Calculated properties

Compound, Space group, System, Theory, Remark, Result
amorphous indium gallium zinc oxide with an atomic ratio of In:Ga:Zn = 1:4:1, -, "In atom (neighbours O at 2.08, 2.16, 2.20, 2.34 and 2.43 Å; H at 1.84 Å; nearest metal Ga at 3.19 Å; 1.84 Å from the defect) at an O vacancy holding one H (charge -1; as H on metal; the missing O was bonded to 1 In, 2 Ga and 1 Zn; nearest metals Zn at 2.1 Å, In at 2.2 Å, Ga at 2.2 Å, Ga at 2.8 Å and Zn at 3.1 Å)", r²SCAN ΔSCF, "not checked against measurements; a learned potential made the glass; it may ionize in a larger cell; metals trap two of the electrons, and in HSE06 such forms are almost never as stable as charge +1; without the cell's charged background, about 0.2 eV higher per unit of positive charge", core-level In 3d binding-energy shift (relative to its element's mean in the defect-free film) -0.68 eV
zincblende InP, -, "defect pair of a Se-for-P substitution and the In vacancy, charge -2, atom: In with 3 P at 2.55 to 2.56 Å and 1 Se at 2.65 Å, 2.6 Å from the defect", PBEsol ΔSCF on r²SCAN geometries, "such values missed their lab check, which had only other elements; one k-point can split like atoms by about 0.3 eV", core-level In 3d binding-energy shift (relative to the perfect crystal) -0.24 eV
amorphous In-Ga-O with In:Ga = 1:5, -, "In atom (with a share of the trapped electrons; neighbours O at 2.11, 2.13, 2.18, 2.42 and 2.43 Å; nearest metal Ga at 2.63 Å; 3.1 Å from the defect) at interstitial H (charge -1; as a hydroxyl; nearest metals Ga at 2.5 Å, Ga at 2.5 Å, Ga at 2.6 Å, Ga at 2.6 Å and Ga at 2.9 Å)", r²SCAN ΔSCF, "not checked against measurements; a learned potential made the glass; metals trap two of the electrons, and in HSE06 such forms are almost never as stable as charge +1; includes a lasting rearrangement of the glass; without the cell's charged background, about 0.2 eV higher per unit of positive charge", core-level In 3d binding-energy shift (relative to its element's mean in the defect-free film) -0.48 eV
amorphous indium gallium zinc oxide with an atomic ratio of In:Ga:Zn = 3:1:1, -, "In atom (with a share of the trapped electrons; neighbours O at 2.16, 2.17, 2.28 and 2.33 Å; nearest metal In at 2.86 Å; 1.6 Å from the defect) at an O vacancy with one H 2.8 Å away (charge -1; as H on metal; the missing O was bonded to 3 In; the metals nearest to the vacant site are In at 1.6 Å, In at 1.8 Å, In at 2.3 Å, In at 3.2 Å and Ga at 3.6 Å)", r²SCAN ΔSCF, "not checked against measurements; a learned potential made the glass; it may ionize in a larger cell; metals trap two of the electrons, and in HSE06 such forms are almost never as stable as charge +1; without the cell's charged background, about 0.2 eV higher per unit of positive charge", core-level In 3d binding-energy shift (relative to its element's mean in the defect-free film) -0.22 eV
amorphous In-Ga oxide (In:Ga = 3:1), -, metal atom (of those within 4 Å) whose 1s level changes most at an O vacancy (charge +2), HSE06 ΔSCF on r²SCAN geometries, "not checked against measurements; a learned potential made the glass; without the cell's charged background, about 0.2 eV higher per unit of positive charge; some sites aren't minima in HSE06; some sites include a lasting rearrangement of the glass", "core-level In 3d binding-energy shift (relative to its element's mean in the defect-free film, lowest of 27 sites where that is In) -0.16 eV; core-level In 3d binding-energy shift (relative to its element's mean in the defect-free film, highest of 27 sites where that is In) 0.84 eV; core-level In 3d binding-energy shift (relative to its element's mean in the defect-free film, mean over the 6 sites where it's bonded to 4 O) 0.60 eV; core-level In 3d binding-energy shift (relative to its element's mean in the defect-free film, mean over the 16 sites where it's bonded to 5 O) 0.37 eV; core-level In 3d binding-energy shift (relative to its element's mean in the defect-free film, mean over the 5 sites where it's bonded to 6 O) 0.31 eV"
amorphous HfO2 on an amorphous In3GaZn2O8 substrate, -, In atom (bonded to 4 O at 2.17 to 2.31 Å and 1 Zn at 2.65 Å; 1.9 Å from the defect's centre; 1.4 Å into the amorphous In3GaZn2O8 from the interface) at an O vacancy (charge 0; 0.4 Å into the amorphous HfO2 from the interface) in a stack, PBEsol ΔSCF on HSE06 geometries, atoms' shifts narrowly missed their lab check; one small model of the interface, core-level In 3d binding-energy shift (relative to the same atom without the defect) -0.60 eV; initial-state part of the In 3d shift (relative to the same atom without the defect) -0.24 eV; final-state (screening) part of the In 3d shift (relative to the same atom without the defect) -0.36 eV
amorphous In-Ga-Zn oxide (In:Ga:Zn = 10:1:1), -, nearest metal to an H on metal at an O vacancy holding two H (charge 0), HSE06 ΔSCF on r²SCAN geometries, not checked against measurements; a learned potential made the glass; some sites include a lasting rearrangement of the glass, "core-level In 3d binding-energy shift (relative to its element's mean in the defect-free film, mean over 10 sites where that is In) 0.03 eV; core-level In 3d binding-energy shift (relative to its element's mean in the defect-free film, lowest of 10 sites where that is In) -0.28 eV; core-level In 3d binding-energy shift (relative to its element's mean in the defect-free film, highest of 10 sites where that is In) 0.38 eV; scatter (1σ) of the core-level In 3d binding-energy shift (over 10 sites where that is In) 0.25 eV; core-level In 3d binding-energy shift (relative to its element's mean in the defect-free film, mean over the 3 sites where it's bonded to 4 O and 1 H) -0.01 eV; core-level In 3d binding-energy shift (relative to its element's mean in the defect-free film, mean over the 5 sites where it's bonded to 5 O and 1 H) -0.01 eV"
amorphous indium gallium zinc oxide with an atomic ratio of In:Ga:Zn = 1:2:1, -, nearest metal to an H on metal at an O vacancy holding one H (charge -1; with two electrons trapped on metals), r²SCAN ΔSCF, "not checked against measurements; a learned potential made the glass; without the cell's charged background, about 0.2 eV higher per unit of positive charge; some sites may ionize in a larger cell; most sites are probably less stable than at charge +1", "core-level In 3d binding-energy shift (relative to its element's mean in the defect-free film, mean over 4 sites where that is In) -0.01 eV; core-level In 3d binding-energy shift (relative to its element's mean in the defect-free film, lowest of 4 sites where that is In) -0.13 eV; core-level In 3d binding-energy shift (relative to its element's mean in the defect-free film, highest of 4 sites where that is In) 0.10 eV"
zinc-blende CdTe, F-43m, "In on Cd's site next to a vacancy of Te, charge +1, atom: In with 3 Te at 3.11 Å, part of the defect", HSE06 ΔSCF on r²SCAN geometries, "such values missed their lab check, which had only other elements", core-level In 3d binding-energy shift (relative to In on Cd's site at charge +1) -0.74 eV
amorphous In-Ga oxide (In:Ga = 1:2), -, "In atom (with a share of the trapped electrons; neighbours O at 2.13, 2.16, 2.16 and 2.17 Å; nearest metal In at 3.06 Å; 2.77 Å from the defect) at interstitial H (charge -1; as a hydroxyl; nearest metals Ga at 2.4 Å, In at 2.8 Å, Ga at 2.9 Å, Ga at 3.1 Å and Ga at 3.4 Å)", LAK ΔSCF on r²SCAN geometries, "not checked against measurements; a learned potential made the glass; metals trap two of the electrons, and in HSE06 such forms are almost never as stable as charge +1; without the cell's charged background, about 0.2 eV higher per unit of positive charge", core-level In 3d binding-energy shift (relative to its element's mean in the defect-free film) -0.07 eV
amorphous In-Zn oxide (In:Zn = 1:3), -, "In atom (neighbours O at 2.14, 2.16, 2.19, 2.26, 2.32 and 2.37 Å; nearest metal Zn at 3.03 Å; 2.49 Å from the defect) at interstitial H (charge +1; as a hydroxyl; nearest metals Zn at 2.3 Å, In at 2.5 Å, In at 2.5 Å, In at 2.7 Å and In at 2.8 Å)", r²SCAN ΔSCF, "not checked against measurements; a learned potential made the glass; without the cell's charged background, about 0.2 eV higher per unit of positive charge", core-level In 3d binding-energy shift (relative to its element's mean in the defect-free film) 0.40 eV
amorphous In-Zn-O with In:Zn = 1:1, -, "In atom (with a share of the trapped electrons; neighbours O at 2.12, 2.19 and 2.29 Å; nearest metal Zn at 2.90 Å; 3.8 Å from the defect) at interstitial H (charge -1; as a hydroxyl; nearest metals Zn at 2.3 Å, Zn at 2.5 Å, In at 2.8 Å, Zn at 3.3 Å and In at 3.3 Å)", HSE06 ΔSCF on r²SCAN geometries, "not checked against measurements; a learned potential made the glass; it may ionize in a larger cell; metals trap two of the electrons, and in HSE06 such forms are almost never as stable as charge +1; without the cell's charged background, about 0.2 eV higher per unit of positive charge", core-level In 3d binding-energy shift (relative to its element's mean in the defect-free film) -1.18 eV